DFT results

berthierite (FeSb₂S₄) in Pnma
functional: GLLB-SC
calculated minimum direct energy gap: 1.339 eV

TiTaCoAl₃ in Amm2, ε_biax = +1.5% in the (010) plane
functional: r²SCAN
DOS near E_F (about ±0.2 eV): 0.422 states/eV per atom
energy relative to the unstrained structure: 4.209 meV per atom
direction-averaged in-plane stress σ_ip (positive for tension): 3.077 GPa

Ba₂RuPbO₆ in P4/mmm, +3.6% uniaxial strain parallel to [100]
functional: SevenNet-0 (machine-learned potential)
average volume per atom: 16 Å3/atom

PbTiO₂S in P4/mmm
functional: GGA-PBE
average volume per atom: 16 Å3/atom

Pb₃SSe₂ in C2/m
functional: r²SCAN
average volume per atom: 29 Å3/atom

Cr₃Fe₃Ga₂C₂ in P4̄m2
functional: r²SCAN
remark: doubtful: it includes the strain energy of another functional's geometry
formation energy per atom: 0.1 eV/atom

ordered Si₀.₅Ge₀.₁₂₅Sn₀.₃₇₅ in R3m, ε_biax = +1.6% in the (0001) plane
functional: GGA-PBEsol
average volume per atom: 26 Å3/atom

chalcopyrite CuInSe2 in I-42d, -3% uniaxial strain along [001]
functional: MACE-MPA-0+D3(BJ) (machine-learned potential)
energy relative to the unstrained structure: 1.959 meV per atom
axial stress under uniaxial loading (tensile positive): -0.813 GPa